{"formula": "gas-phase reaction WF6 + C6H5OH → W(OC6H5)F5 + HF", "case": "second reactant: a molecular model of a phenolic hydroxyl; surface modeled: an oxidised carbon mask, or a resist", "xc": "PW6B95-D3(BJ)//ωB97X-D3(BJ)", "remark": "not checked against measurements", "activation enthalpy at 298 K relative to the separated reactants on the singlet surface [kJ mol⁻¹]": 68.2}
{"formula": "gas-phase reaction SiMe(NMe2)3 + H2O → SiMe(NMe2)2(OH) + HNMe2", "xc": "ωB97M(2)//PBE0-D3(BJ)", "remark": "not checked against measurements; the barrier from the reactants' complex may be much higher", "ΔH^‡ at 298 K for one step, referenced to isolated reactants [kJ mol⁻¹]": 91.5}
{"formula": "the gas-phase reaction CH3C(O)OH + cyclo[CH2SiH2CH2SiH2] → CH3SiH2CH2SiH2OC(CH3)O", "case": "second reactant: a molecular model of a carbosilane ring of two Si; surface modeled: a low-k organosilicate", "xc": "PBE0-D3(BJ)//ωB97X-D3(BJ)", "remark": "not checked against measurements", "activation enthalpy at 298 K relative to the separated reactants on the singlet surface [kJ mol⁻¹]": 87.0}
{"formula": "gas-phase reaction Sn(OiPr)4 → SnH(OiPr)3 + Me2CO", "xc": "r2SCAN-D4//PBE0-D3(BJ)", "remark": "not checked against measurements", "one-step enthalpy of the transition state relative to the reactants at 298 K [kJ mol⁻¹]": 160.2}
{"formula": "the gas-phase reaction TeH(NEt2) → TeH(NHEt) + C2H4", "xc": "ωB97M(2)//PBE0-D3(BJ)", "remark": "not checked against measurements", "one-step enthalpy of the transition state relative to the reactants at 298 K [kJ mol⁻¹]": 268.6}
{"formula": "gas-phase reaction Ge(NMe2)4 + H2O → Ge(NMe2)3(OH) + HNMe2", "xc": "r2SCAN-D4//PBE0-D3(BJ)", "remark": "not checked against measurements; the barrier from the reactants' complex may be much higher", "ΔH^‡ at 298 K for one step, referenced to isolated reactants [kJ mol⁻¹]": 54.5}
{"formula": "the gas-phase reaction W(NtBu)2H(NMe2) → W(NtBu)2 + HNMe2", "xc": "ωB97M-V//PBE0-D3(BJ)", "remark": "not checked against measurements; the saddle lies below the separated products", "one-step enthalpy of the transition state relative to the reactants at 298 K [kJ mol⁻¹]": 221.0, "activation Gibbs energy ΔG‡ at 298 K and 1 bar for a single step [kJ mol⁻¹]": 221, "activation Gibbs energy ΔG‡ at 500 K and 1 bar for a single step [kJ mol⁻¹]": 222, "activation Gibbs energy ΔG‡ at 700 K and 1 bar for a single step [kJ mol⁻¹]": 223}
{"formula": "the gas-phase reaction PEt3 → PHEt2 + C2H4", "xc": "ωB97M-V//PBE0-D3(BJ)", "remark": "not checked against measurements", "one-step enthalpy of the transition state relative to the reactants at 298 K [kJ mol⁻¹]": 311.2, "activation Gibbs energy ΔG‡ at 298 K and 1 bar for a single step [kJ mol⁻¹]": 308, "activation Gibbs energy ΔG‡ at 500 K and 1 bar for a single step [kJ mol⁻¹]": 307, "activation Gibbs energy ΔG‡ at 700 K and 1 bar for a single step [kJ mol⁻¹]": 305}
{"formula": "gas-phase reaction SiH3OCH(CH2N(CH3)2)(CH3) → SiHOCH(CH2N(CH3)2)(CH3) + H2", "xc": "rev-vdW-DF2//PBE0-D3(BJ)", "remark": "the same calculation in ωB97M-V missed its lab check on main-group barriers", "Eyring activation enthalpy at 298 K (single step) [kJ mol⁻¹]": 223.1}
{"formula": "gas-phase reaction BH2(OEt) → BH3 + MeCHO", "xc": "ωB97M(2)//PBE0-D3(BJ)", "remark": "not checked against measurements; the saddle lies below the separated products", "one-step enthalpy of the transition state relative to the reactants at 298 K [kJ mol⁻¹]": 205.0}
{"formula": "gas-phase reaction MoH2Cp2 + Si(OH)(NH2)3 → MoH2(OSi(NH2)3)Cp + CpH", "case": "second reactant: a molecular model of a silanol on nitride; surface modeled: silicon nitride", "xc": "r2SCAN-D4//ωB97X-D3(BJ)", "remark": "not checked against measurements", "activation enthalpy at 298 K relative to the separated reactants on the singlet surface [kJ mol⁻¹]": 126.3}
{"formula": "gas-phase reaction SiH3(NHEt) → SiH2 + EtNH2", "xc": "ωB97M-V//PBE0-D3(BJ)", "remark": "not checked against measurements", "one-step enthalpy of the transition state relative to the reactants at 298 K [kJ mol⁻¹]": 287.2, "activation Gibbs energy ΔG‡ at 298 K and 1 bar for a single step [kJ mol⁻¹]": 289, "activation Gibbs energy ΔG‡ at 500 K and 1 bar for a single step [kJ mol⁻¹]": 290, "activation Gibbs energy ΔG‡ at 700 K and 1 bar for a single step [kJ mol⁻¹]": 290}
{"formula": "gas-phase reaction Si(CH3)2(N(CH3)2)2 + Si(OH)(CH3)(OSiH3)2 → Si(CH3)(OSiH3)2(OSi(CH3)2(N(CH3)2)) + HN(CH3)2", "case": "second reactant: a molecular model of a silanol beside a methyl; surface modeled: a low-k organosilicate", "xc": "PW6B95-D3(BJ)//ωB97X-D3(BJ)", "remark": "not checked against measurements; part of the path wasn't followed, so the barrier may be higher", "activation enthalpy at 298 K relative to the separated reactants on the singlet surface [kJ mol⁻¹]": 22.9}
{"formula": "the gas-phase oxidative addition Ir(acac)(CO)2 + CH3CH2I → Ir(C2H5)(acac)I(CO)2", "case": "acac: acetylacetonate", "xc": "PW6B95-D3(BJ)//ωB97X-D3(BJ)", "remark": "the same calculation in ωB97M-V missed its lab check on activation energies; backside and radical paths weren't searched", "activation enthalpy at 298 K relative to the separated reactants on the singlet surface [kJ mol⁻¹]": 164.9}
{"formula": "protonolysis reaction WCl6 + HN(CH3)2 → W(N(CH3)2)Cl5 + HCl in the gas phase", "xc": "PBE0-D3(BJ)//ωB97X-D3(BJ)", "remark": "the same calculation in ωB97M-V missed its lab check on activation energies", "activation enthalpy at 298 K relative to the separated reactants on the singlet surface [kJ mol⁻¹]": 65.1}
{"formula": "the gas-phase reaction AlH2(CH3) → AlH(CH2) + H2", "xc": "ωB97M-V//PBE0-D3(BJ)", "remark": "this method missed its lab check on main-group barriers", "Eyring activation enthalpy at 298 K (single step) [kJ mol⁻¹]": 296.2}
{"formula": "bimolecular gas-phase abstraction step H + ScCl3 → ScCl2 + HCl", "xc": "PBE0-D3(BJ)//ωB97X-D3(BJ)", "remark": "the same calculation in ωB97M-V missed its lab check on activation energies; the saddle lies below the separated products", "enthalpic barrier at 298 K from infinitely separated reactants along the doublet reaction path [kJ mol⁻¹]": 9.5}
{"formula": "gas-phase reaction Sr(OiPr)2 → Sr(OH)(OiPr) + propene", "xc": "PBE0-D3(BJ)", "remark": "not checked against measurements", "one-step enthalpy of the transition state relative to the reactants at 298 K [kJ mol⁻¹]": 252.0, "entropy change from reactants to transition state at 298 K and 1 bar, one step [J/(mol K)]": 0}
{"formula": "gas-phase reaction GeH3(vinyl) → GeH4 + C2H2", "xc": "PBE0-D3(BJ)", "remark": "not checked against measurements", "one-step enthalpy of the transition state relative to the reactants at 298 K [kJ mol⁻¹]": 373.8, "entropy change from reactants to transition state at 298 K and 1 bar, one step [J/(mol K)]": 11}
{"formula": "gas-phase reaction IrHCl2 → IrCl + HCl", "xc": "r2SCAN-D4//PBE0-D3(BJ)", "remark": "not checked against measurements; the saddle lies below the separated products", "one-step enthalpy of the transition state relative to the reactants at 298 K [kJ mol⁻¹]": 162.5}
{"formula": "gas-phase reaction SiI3N(CH3)2 → SiIN(CH3)2 + I2", "xc": "CCSD(T)//PBE0-D3(BJ)", "remark": "the same calculation in ωB97M-V missed its lab check on main-group barriers", "Eyring activation enthalpy at 298 K (single step) [kJ mol⁻¹]": 273.3}
{"formula": "gas-phase reaction Si(NCO)4 + HF → SiF(NCO)3 + HNCO", "xc": "CCSD(T)//PBE0-D3(BJ)", "remark": "not checked against measurements; the barrier from the reactants' complex may be much higher", "ΔH^‡ at 298 K for one step, referenced to isolated reactants [kJ mol⁻¹]": 100.5}
{"formula": "gas-phase reaction GeH4 + NH3 → GeH3(NH2) + H2", "xc": "r2SCAN-D4//PBE0-D3(BJ)", "remark": "not checked against measurements; the barrier from the reactants' complex may be much higher", "ΔH^‡ at 298 K for one step, referenced to isolated reactants [kJ mol⁻¹]": 198.1}
{"formula": "gas-phase ligand exchange between MoO2I2 and Al(CH3)3 to form MoO2(CH3)I and Al(CH3)2I", "xc": "PW6B95-D3(BJ)//ωB97X-D3(BJ)", "remark": "not checked against measurements; the saddle lies below the separated products", "activation enthalpy at 298 K relative to the separated reactants on the singlet surface [kJ mol⁻¹]": -45.5}